DFT results

| Crystal | Functional | Height of Nb above the clean surface's top atoms [Å] | Displacement of Nb from the lattice site [Å] | Distance from Nb to the nearest Si [Å] | Bader charge of Nb [e] | Largest displacement of a host atom [Å] |
|---|---|---|---|---|---|---|
| Nb substituting for one Mo atom at a depth of 1.2 Å in Si-terminated hexagonal MoSi2(10-11) | rev-vdW-DF2 | -1.07 | 0.13 | 2.56 | 0.81 | 0.10 |